Simulation summary

Task: estimate the RPBE+D4 result for Mo self-diffusion along the coincidence interface of Mo(110) with two sheets of graphene (coincidence lattice of 16:22 surface meshes, azimuthal rotation 6.2°, graphene strained by -0.1% and -2.6%) (remark: the same calculation in r2SCAN missed its lab check; an idealized interface; its electronic state is unsure; its dispersion energy is unsure).
Answer: VFE of Mo 1.43 eV and E^f_SIA (Mo) 3.09 eV